Task: estimate the rev-vdW-DF2 result for the reaction CH2CCC* + O* → CHCCC* + OH* on Ru(0001) (remark: this method missed its lab check).
Answer: activation barrier from the separately adsorbed reactants 1.73 eV

Task: estimate the optB88-vdW//rev-vdW-DF2 result for the reaction cyclo[C(CHCH3)CHCHCHCHCH]* + O* → cyclo[C(CHCH2)CHCHCHCHCH]* + OH* on Mo(321) (remark: the same calculation in rev-vdW-DF2 missed its lab check).
Answer: activation barrier from the separately adsorbed reactants 1.30 eV

Task: estimate the optB88-vdW//rev-vdW-DF2 result for the reaction Rh(acac)3* + O* → Rh(acac)2* + CH3C(O)2CHC(CH3)O* on Rh(111) precovered with 5.1 O per nm² (1.57 nm² cell, acac: acetylacetonate) (remark: the same calculation in rev-vdW-DF2 missed its lab check on clean surfaces' barriers; the barrier may be too low, as DFT didn't follow the whole path; DFT didn't follow the whole path).
Answer: activation barrier from the separately adsorbed reactants 1.64 eV

Task: estimate the r2SCAN+rVV10//rev-vdW-DF2 result for the surface reaction CH2CC(O)CHCCC* + O* ⟶ CHCC(O)CHCCC* + OH* on the Ir(211) slab (remark: the same calculation in rev-vdW-DF2 missed its lab check; a much lower path may exist).
Answer: activation barrier from the separately adsorbed reactants 2.18 eV